Simulation summary

wurtzite AlN (P63mc) by HSE06 → calculated E_g^dir 5.60 eV [experimental value: band gap 6.2 eV (wurtzite, 298 K)]
CaGa2SnN4 (I-42m) by HSE06 → calculated E_g^dir 2.23 eV
AgScSe₂ (P2₁2₁2₁) by HSE06 → calculated E_g^dir 1.67 eV
Na2MnGeS4 (I-4) by HSE06 → calculated E_g^dir 3.48 eV, bandgap calculated with spin–orbit coupling (SOC) 3.39 eV, mass density 2.59 g/cc, ΔE vs. competing phases 7 meV/atom
Hg4CdTe5 (P3m1) by HSE06 → calculated E_g^dir 0.18 eV [experimental value: Hg0.8Cd0.2Te (alloy, F-43m): band gap 0.16 eV (298 K, optical absorption)]
SrZn(CO₃)₂ (R3̄) by HSE06 → calculated E_g^dir 6.81 eV
LiAgF₂ (R3̄m) by HSE06 → calculated E_g^dir 4.99 eV
Sr₃TeO₄Br₂ (Amm2) by HSE06 → calculated E_g^dir 5.00 eV